Simulation summary

crystal & system & functional & remark & Gibbs free energy change for forming the third intermediate (adduct) from the isolated reactants at 25 °C [kJ mol⁻¹] & ΔG(INT4) vs. separated reactants (adduct, 25 °C) [kJ mol⁻¹] \\
\hline
Si–N bond-breaking reaction between HF2⁻ and a cluster mimicking silicon nitride (Si(NHSiH3)2(NH2)-NHSiH3) under aqueous conditions & 3 extra explicit H2O, [etchant] = 1 M, associative pathway & LC-ωPBE-D3(BJ)/SMD//B3LYP-D4 & this method missed its lab check & 47.2 & 15.3 \\